DFT results

formula, symmetry, system, functional, remark, result
Hf₀.₅Zr₀.₅O₂/SiO₂/(001) Si heterostructure, -, "interstitial H (charge +1; 2.8 Å into the amorphous SiO2 from the SiO2/Hf0.5Zr0.5O2 interface nearest the channel's lower face; nearest its centre are H at 0.0 Å, O at 1.0 Å and O at 1.8 Å) in a stack", PBEsol on HSE06 geometries, atoms' shifts narrowly missed their lab check; one small model of the interface, change in initial-state Si 2p binding energy caused by the defect at one atom 3.6 Å from its centre 0.20 eV; change in initial-state O 1s binding energy caused by the defect at one atom 3.7 Å from its centre 0.33 eV
"free-standing ZrO₂ slab (parent phase: tetragonal P42/nmc, orientation: (110), cation layers: 6)", -, "indexed using lattice constants 3.6 × 3.6 × 5.2 Å, O-to-N exchange, 1 × (3 O out, 2 N in) per face per lateral cell of 26 Å²", one-shot HSE06 on r²SCAN+rVV10 orbitals and geometries, not checked against measurements; it may have no barrier to the lower form; only metastable; the k-mesh can miss a band edge, ionization energy averaged over both surfaces 7.37 eV; χ (mean of both faces) 3.27 eV; theoretical E_gap (counting any surface states) 4.09 eV
α-alumina, R3̄c, "Tc incorporated on the Al sublattice (TcAl), charge +1, spin 3/2, about C3 symmetry, nucleus: Al with 6 O at 1.84 to 1.99 Å, 3.56 Å from the atom with the most spin, mean of 3 alike", DD-PBE0 on HSE06 geometries, -, ²⁷Al C_Q 2.76 MHz; spin density integrated over the atom's Voronoi cell 0.004 electrons
InAl3P4, P-43m, "Mn on In's site, an ordered alloy", HSE, this method missed its lab check on levels, "ZPL (e⁻ capture at q = 0) 1.94 eV; d_FC (electron capture, initial charge state 0) 0.25 eV; average phonon energy ⟨ħω⟩ for electron trapping at a defect of charge 0 37 meV; lower limit of the Huang-Rhys parameter for electron capture at q = 0 6.7; classical CC-diagram barrier to nonradiative electron trapping by a defect of charge 0 2.81 eV; PL peak position for radiative electron capture by the 0 charge state 1.68 eV"
otherwise unpassivated InN(101̄0) surface, -, "reaction CH3* + H* → CH4(g) (recombinative desorption) at two top atoms that face each other across a trough (In-CH3 and N-H), surface supercell of 1.61 nm²", rev-vdW-DF2//r²SCAN+rVV10, r2SCAN+rVV10 missed its lab check on barriers, "forward reaction barrier, E_a,fwd 1.58 eV; activation energy of the reverse reaction starting from the adsorbed products 0.69 eV"
homogeneous gas reaction in which InCl₃ and SiH(CH₃)₃ swap ligands to yield InHCl₂ and SiCl(CH₃)₃, -, -, ωB97X-D3(BJ), -, "reaction entropy ΔS_r (298 K, 1 bar) 6.9 J/(mol K); ΣZPE(products) − ΣZPE(reactants) -3.7 kJ mol⁻¹"
monoclinic HfO2(010) between TiN(001) electrodes, -, added C atom (bonded to 1 Ti at 1.95 Å and 3 Hf at 2.07 to 2.19 Å; 2.1 Å into the monoclinic HfO2(010) from the electrode's outer plane) at interstitial C (2.1 Å into the monoclinic HfO2(010) from the electrode's outer plane) in a stack, PBEsol ΔSCF on r²SCAN geometries, "atoms' shifts narrowly missed their lab check; one small model of the interface; the stack has a lower, rebuilt form; includes a wider rearrangement of the stack; atoms move off their sites; the oxide's binding energies are probably too high", "C 1s BE (vs. E_F, calibrated to one measured line) 281.40 eV"
interstitial H in non-crystalline In-W oxide of metal ratio In:W = 5:1, -, "sample #2 (165 atoms), Fermi level at the CBM, relative to ½H₂", DD-PBE0, a learned potential made the glass; not checked against measurements, "formation energy E^f[X^q] of the lowest-energy site, q = +1 -0.72 eV; energy of formation at the most favourable site (charge -1, only the hydride included at -1) 0.03 eV"
ordered Hf₀.₅Zr₀.₅O₂, Pc, "Sr incorporated on the Hf sublattice (SrHf), total spin moment of 2 μB in the +2 charge state and 1 μB in the +1 charge state", DD-r²SCAN, the same atoms are lower as another defect; the host also self-traps holes; such values missed their lab check, vertical photoionization energy for hole emission from charge state +2 2.51 eV
wurtzite AlN, P63mc, "Sc on Al's site next to Y on Al's site, charge -1, spin 1/2, about C1 symmetry, nucleus: Sc with 4 N at 2.04 to 2.11 Å, part of the defect and with the most spin", PBEsol on HSE06 geometries, -, spin density integrated over the atom's Voronoi cell 0.288 electrons
the gas-phase ion-pair formation e⁻ + Ti(GeH3)(NMe2)3 → Ti(NMe2)3⁺ + GeH3⁻ + e⁻, -, -, r²SCAN-D4//ωB97X-D3(BJ), not checked against measurements, minimum energy thermochemically required for the reaction at 0 K 6.37 eV
amorphous Ga-Zn oxide (Ga:Zn = 1:2), -, "O atom (bonded to 1 Ga and 3 Zn; 3.79 Å from the defect) at interstitial H (charge -1; as a hydroxyl; nearest metals Zn at 2.3 Å, Zn at 2.4 Å, Zn at 2.6 Å, Zn at 2.7 Å and Ga at 3.0 Å)", HSE06 on r²SCAN geometries, "such values missed their lab check; a learned potential made the glass; metals trap two of the electrons, and in HSE06 such forms are almost never as stable as charge +1; includes a lasting rearrangement of the glass", oxygen-17 quadrupolar coupling C_Q 1.97 MHz